{"formula": "Cu1 V5 (010)", "sg": "#65", "case": "18.0 Å film", "xc": "HISS", "work function [eV]": 4.5}